{"compound": "Sb2Te3", "system": "PKA on the Sb sublattice, tetradymite structure, bonded to 6 Te, 140-atom cell at 0 K, at r2SCAN+rVV10's lattice, kicked along [-0.38 -0.62 1 0.15], 31° from pointing at a bonded neighbour, on a line that passes 1.5 Å from the Te atom 2.6 Å ahead", "method": "r²SCAN molecular dynamics", "maximum PKA displacement at a recoil energy of 6.91 eV [Å]": 2.28, "maximum PKA displacement at a recoil energy of 7.57 eV [Å]": 2.87, "maximum PKA displacement at a recoil energy of 8.29 eV [Å]": 3.13}
{"compound": "WSe2 (tungsten selenide)", "system": "PKA on the Se sublattice, 2H polytype, bonded to 3 W, 150-atom cell at 0 K, at r2SCAN+rVV10's lattice, kicked about 3° off the line of one of its bonds, towards that neighbour, 3° from pointing at a bonded neighbour, 46° from the c axis, on a line that passes 0.1 Å from the W atom 2.5 Å ahead", "method": "r²SCAN molecular dynamics", "maximum PKA displacement at a recoil energy of 6.91 eV [Å]": 0.70, "maximum PKA displacement at a recoil energy of 11.9 eV [Å]": 1.12, "maximum PKA displacement at a recoil energy of 17.2 eV [Å]": 1.44, "maximum PKA displacement at a recoil energy of 20.6 eV [Å]": 1.64, "maximum PKA displacement at a recoil energy of 24.8 eV [Å]": 1.88, "maximum PKA displacement at a recoil energy of 29.7 eV [Å]": 2.18}
{"compound": "BN", "space_group": "F-43m", "system": "PKA on the N sublattice, bonded to 4 B, 184-atom cell at 0 K, kicked about 3° off [111], 68° from pointing at a bonded neighbour, on a line that passes 0.2 Å from the B atom 4.7 Å ahead", "method": "r²SCAN molecular dynamics", "maximum PKA displacement at a recoil energy of 32.6 eV [Å]": 2.68, "maximum PKA displacement at a recoil energy of 35.7 eV [Å]": 3.21}
{"compound": "SiO2", "system": "recoiling Si atom, α-quartz structure, bonded to 4 O, 180-atom cell at 0 K, kicked along [-0.06 -0.94 1 0.29], 48° from pointing at a bonded neighbour, on a line that passes 1.2 Å from the O atom 1.1 Å ahead", "method": "r²SCAN molecular dynamics", "maximum PKA displacement at a recoil energy of 35.7 eV [Å]": 5.29}